{"compound": "NiSi₂", "space_group": "Fm3̄m, No. 225", "method": "PBEsol + defect scattering theory", "remark": "not checked against measurements; this defect holds the excess only below a site fraction of about 7e-06 at 400 °C; the real crystal may never be dilute in its defects", "dilute-limit residual resistivity increase per at.% of excess Ni, off-stoichiometry accommodated by vacancies on the Si sublattice [micro-ohm cm]": 36.9}
{"compound": "Ni2Si", "space_group": "Pnma", "method": "PBEsol + defect scattering theory", "remark": "not checked against measurements", "Δρ_0 per at.% excess Ni, Ni_Si antisite-compensated, dilute limit [micro-ohm cm]": 18.5, "Δρ_0 per at.% excess Si, Ni(4c)-vacancy-compensated, dilute limit, site with NN Si at 2.29 Å [micro-ohm cm]": 29.5}
{"compound": "Ni₃Si", "space_group": "Pm3̄m, No. 221", "method": "PBEsol + defect scattering theory", "remark": "not checked against measurements; it's magnetic in only some functionals", "Δρ_0 per at.% excess Ni, Ni_Si antisite-compensated, dilute limit [micro-ohm cm]": 69.8}